Calculated properties

When Y$_2$AsSb (11$\bar{2}$0) in P6$_3$/mmc (d$_{slab}$ = 4.2 Å) is calculated with r²SCAN, the surface energy is 0.92 J/m².

We ran r²SCAN on Fe$_2$CoPt$_3$ (010) in Cmmm (d$_{slab}$ = 17.0 Å) and found that its surface energy is 2.21 J/m².

When the (11-20) surface of Mg2Zn3Se4Te in R3m (8.2 Å film) is calculated with r2SCAN+SOC (remark: doubtful: it includes the strain energy of another functional's geometry), the surface energy is 0.35 J/m².

We ran r²SCAN on HfCoSi$_3$ (100) in Cmmm (d$_{slab}$ = 5.7 Å) and found that its surface energy is 1.97 J/m².

When the (10-11) surface of CaMg6Zn6 in P6/mmm (12.6 Å film) is calculated with r²SCAN, the surface energy is 0.91 J/m².

We ran GGA-PBEsol on HfNb$_3$CN$_2$ (010) in Imm2 (d$_{slab}$ = 11.1 Å) and found that its surface energy is 1.87 J/m².

We ran r²SCAN on the (100) surface of In2Al3P3As2 in Imm2 (8.1 Å film) and found that its surface energy is 0.79 J/m².

We ran LDA on WGe$_2$ (101) in I4/mmm (d$_{slab}$ = 9.2 Å) (remark: doubtful: it includes the strain energy of another functional's geometry) and found that its surface energy is 1.84 J/m².

When Na$_2$Cu$_2$ZrS$_4$ (010) in C2/m (d$_{slab}$ = 3.7 Å) is calculated with AM05 (remark: doubtful: it includes the strain energy of another functional's geometry), the surface energy is 0.43 J/m².

When Ru$_2$Al$_3$ (110) in I4/mmm (d$_{slab}$ = 4.3 Å) is calculated with PET-MAD-S 1.6 (machine-learned potential), the surface energy is 2.22 J/m².

We ran GGA-PBEsol on the (010) surface of Hf3Ti2In in Cmmm (19.8 Å film) and found that its surface energy is 2.16 J/m².

When Ta$_2$Fe$_3$Ga (10$\bar{1}$0) in P6$_3$/mmc (d$_{slab}$ = 8.3 Å) is calculated with GGA-PBEsol, the surface energy is 3.33 J/m².